DFT results

Crystal, Theory, Result
In(101) deposited on Pd₅B₂(100), r²SCAN+rVV10, work per unit area to separate the interface into two free surfaces 2.77 J/m²; shortest interatomic distance across the interface 2.72 Å
BaAg₂(011) deposited on LaPt₂(111), r²SCAN+rVV10, work per unit area to separate the interface into two free surfaces 1.50 J/m²; shortest interatomic distance across the interface 2.65 Å; work function of the film minus that of the substrate -0.808 eV